Calculated properties

compound & space group & theory & E$_{form}$ [eV per atom] \\
\hline
Mg2ZrO4 & C2/m & r²SCAN & -3.2 \\
tetragonal SrLa$_{3}$Sb$_{2}$ & #129 & r2SCAN+rVV10 & -1.1 \\
Zr3C2As2 & R-3m & PBEsol & -0.8 \\
monoclinic SrAg$_{7}$FeV$_{7}$F$_{48}$ & #12 & r²SCAN & -2.6 \\